DFT results

alpha-quartz silica in No. 154, sodium-sulfur pair (Naᵢ–S(O)), charge 0, spin 1/2, about C1 symmetry, nucleus: Na with 5 O at 2.17 to 2.59 Å and 1 S at 2.69 Å, part of the defect, 2.85 Å from the atom with the most spin by DD-PBE0 on HSE06 geometries -> ²³Na quadrupolar coupling constant CQ -5.07 MHz, atomic spin population (Voronoi partitioning) 0.002 electrons
zinc oxide (ZnO), sodium-nitrogen pair (Na(Zn)–N(O)), charge -1, spin 1/2, about C3v symmetry, nucleus: Na with 3 O at 2.16 to 2.17 Å and 1 N at 2.30 Å, part of the defect, 2.3 Å from the atom with the most spin by HSE -> ²³Na quadrupolar coupling constant CQ 4.50 MHz, asymmetry parameter of the electric-field-gradient (EFG) tensor 0.00, atomic spin population (Voronoi partitioning) 0.037 electrons, s-orbital spin population in the atom's PAW sphere 0.005 electrons, integrated p spin density inside the atomic PAW sphere 0.008 electrons